Formula, System, Method, Remark, Result
α-cristobalite SiO2(101) slab with single (Q3) silanols at a coverage of 4.9 nm⁻², "Si atom (in ClH2OSi; bonded to H, O and Cl, and to O of the surface) of the adsorbed product of the step O-SiHCl2* + H2O → O-SiHCl(OH)* + HCl (earlier: SiHCl3 binds at O-H and loses Cl as HCl), adsorption density 0.61 nm⁻²", PBEsol ΔSCF on r²SCAN+rVV10 geometries, not checked against measurements; the product may have lower forms, "EB(Si 2p3/2) − EB(Si 2p3/2 of gaseous SiHCl3, site bonded to H and 3 Cl) -1.07 eV"
InGaZnO4 in a low-density amorphous state at 5.53 g/cm³, "O atom (bonded to 2 In and 1 Ga; 3.54 Å from the defect) at interstitial H (charge +1; as a hydroxyl; nearest metals Ga at 2.5 Å, In at 2.7 Å, In at 2.7 Å, In at 2.8 Å and Zn at 3.1 Å)", r2SCAN meta-GGA, such values missed their lab check; a learned potential made the glass, oxygen-17 quadrupolar coupling C_Q 5.50 MHz; EFG tensor asymmetry 0.45